Simulation summary

Task: estimate the PET-MAD-S 1.6 (machine-learned potential) result for NbC in P63/mmc, hexagonal.
Answer: formation energy per atom -0.56 eV per atom
Measurements on NbC (Fm-3m) find a formation enthalpy of -140.6 kJ/mol (298.15 K).

Q: What does SevenNet-l3i5 (machine-learned potential) give for IrCoSi2 in P21?
A: The formation energy per atom is -0.58 eV per atom.

Task: estimate the GGA-PBEsol result for PtNiSi2 in Pmn21, orthorhombic.
Answer: formation energy per atom -0.65 eV per atom

Q: What does r²SCAN+D3(BJ)-ATM give for MgZn2O3 in P3m1, trigonal?
A: The formation energy per atom is -2.05 eV per atom.